We ran optB88-vdW//rev-vdW-DF2 on the reaction Al(Me-amd)I2* → AlI2* + Me-amd* on Al-terminated NiAl(100) (Me-amd: N,N'-dimethylacetamidinate) (remark: the same calculation in rev-vdW-DF2 missed its lab check; a bond is so stretched that an adsorbate may be little more than its pieces; the surface itself rearranges; only an estimate, as no saddle converged; further bonds break past the saddle) and found that its activation barrier relative to the adsorbed reactant is 1.02 eV.
When the SiH<sub>3</sub> adsorbate on the NiSi(111) slab with mixed Ni–Si termination and a pre-existing adlayer of 1.7 CH<sub>2</sub>CHCH<sub>2</sub> units per nm² (1.16 nm² cell) is calculated with rev-vdW-DF2, the Bader charge on the adsorbate (net) is -0.03 e, the ΔΦ<sub>ads</sub> is 0.10 eV and the highest harmonic vibrational frequency of the adsorbate is 2128 cm⁻¹.
We ran DD-PBE0 on r2SCAN geometries on an Y atom inserted into amorphous SiBCN containing 8% H (charge +1, Fermi level at mid-gap, mean over cells' lowest sites) (remark: not checked against measurements; the glass is a bond-switching model; the guest binds to a flaw of the glass in some cells; the glass settled further in some cells) and found that its solution energy with a gas-phase Y atom as reference is -7.68 eV.
When a struck P lattice atom in InP (No. 216) (bonded to 4 In, 144-atom cell at 0 K, kicked about 3° off [110], 33° from pointing at a bonded neighbour, on a line that passes 0.2 Å from the P atom 4.2 Å ahead, one trajectory after a recoil of 17.2 eV) is calculated with r2SCAN molecular dynamics, the E<sub>pot</sub>(t = 38.76 fs) − E<sub>pot</sub>(perfect crystal) is 8.06 eV, the E<sub>pot</sub>(t = 57.2 fs) − E<sub>pot</sub>(perfect crystal) is 9.58 eV, the E<sub>pot</sub>(t = 86.97 fs) − E<sub>pot</sub>(perfect crystal) is 10.36 eV, the E<sub>pot</sub>(t = 131.93 fs) − E<sub>pot</sub>(perfect crystal) is 11.83 eV, the E<sub>pot</sub>(t = 194.4 fs) − E<sub>pot</sub>(perfect crystal) is 12.91 eV and the E<sub>pot</sub>(t = 293.54 fs) − E<sub>pot</sub>(perfect crystal) is 11.89 eV.
We ran BEEF-vdW on rescaled rev-vdW-DF2 geometries on F occupying an interstitial site under the (131) surface of TiSi<sub>2</sub> in the C54 structure with mixed Si/Ti termination (axes a < b < c, 1.4 F atoms/nm², most stable site 2.15 to 4.3 Å deep) (remark: the same calculation in rev-vdW-DF2 missed its lab check on pure metals; metastable, as a structure with a displaced host atom lies lower) and found that its ΔE<sub>abs</sub>(F) vs. HF(g) − ½ H<sub>2</sub>(g) (< 0 exothermic) is 2.17 eV and its E<sub>rel</sub> with respect to F_ads is 4.20 eV.
We ran HSE06 on r2SCAN geometries on the recoil ejection of Al from the surface of adsorbate-free AlN(10-10) (kick 50° from the outward normal at a random open azimuth to the Al atom, which has 3 Al-N bonds to the surface and lies 0.21 Å below the highest atom, 0.93 nm² cell at 0 K) (remark: not checked against measurements) and found that its frozen-geometry removal energy E<sub>rem</sub> of neutral Al is 11.79 eV.
We ran r²SCAN on Y_Zr substitutional defect in amorphous ZrB<sub>2</sub> (mean over sites) (remark: a learned potential made the glass) and found that its net Bader charge of Y is 1.56 e, its volume enclosed by the zero-flux surfaces around Y is 13.6 Å^3, its magnetic moment of Y is 0 μB and its distance between Y and the closest atom is 2.51 Å.
When rhodium substituting for indium in c-In<sub>2</sub>O<sub>3</sub> (charge +1, spin 1/2, on the In site with 6 O at a mean 2.18 Å, about Ci symmetry, nucleus: In with 6 O at 2.11 to 2.29 Å, 3.34 Å from the atom with the most spin, mean of 2 alike) is calculated with HSE (remark: the sign means little, as η is near 1), the indium-115 quadrupole coupling constant eQV_zz/h is -153 MHz and the η is 0.94.
We ran r²SCAN on Mo at the coincidence interface of Ir(111) with O-terminated α-quartz SiO2(0001) (most stable site, one solute atom per 0.83 nm², matched at 13:4 surface cells, rotated by 13.9°, SiO2 strained by -0.4% and -0.4%) (remark: an idealized interface, with no sites tried inside the SiO2; the partner has distorted) and found that its shortest Mo-O distance from the solute is 2.04 Å, its shortest Mo-Ir distance from the solute is 2.64 Å, its net atomic charge of the Mo solute (Bader) is 1.54 e and its molybdenum solute atomic volume from Voronoi analysis is 13.2 Å^3.
When silicon-germanium bond oxidation by an aqueous etchant of H<sub>2</sub>O<sub>2</sub> plus HF in the Si(GeH<sub>3</sub>)<sub>2</sub>(OH)-GeH<sub>3</sub> cluster used to model SiGe (3 further explicit waters, etchant at 1 mol/L, its parts already together, multistep oxidation) is calculated with ωB97M-V/C-PCM//B3LYP-D4 (remark: this method missed its lab check; a structure keeps a stray imaginary mode), the ΔG of the second saddle point relative to separated reactants, Ge-O bond formation, Si-Ge and O-O bond rupture, 4 H transfers, 25 °C is 94.9 kJ/mol.
When subsurface H_i in Pd(111) (the most weakly bound atom of an adsorbed layer of 15.1 H atoms/nm² (9 per cell), with the others left on the surface, most stable site 2.15 to 4.3 Å deep) is calculated with r2SCAN+rVV10 on rescaled rev-vdW-DF2 geometries (remark: the same calculation in rev-vdW-DF2 missed its lab check on pure metals), the E<sub>rel</sub> with respect to H_ads is 0.41 eV.
When the etch step (*Ge)(*GeF)2GeF + H2O(g) → (*Ge)(*GeF)2Ge(OH) + HF(g) (H2O replacing F) on Ge(110) surface with each topmost Ge atom bonded to one F atom (1.36 nm² cell) is calculated with r2SCAN+rVV10 (remark: not checked against measurements), the ΔE<sub>ads</sub> prior to reaction (< 0 when bound) is -0.63 eV, the ΔE (separated reactants → separated products) is 0.02 eV, the reaction energy from separated reactants to adsorbed products is -0.30 eV and the desorption energy E<sub>des</sub> of the volatile product is 0.32 eV.